one H2S molecule on free-standing monolayer 1H-MoS2 with a vacancy of one Mo and all its six S neighbours | r²SCAN+rVV10 (remark: r2SCAN+rVV10 missed its lab check on the few such cases measured; the empty opening is metastable; one such state, which may not be the lowest) | energy relative to the free gas (dissociated and chemisorbed) -3.55 eV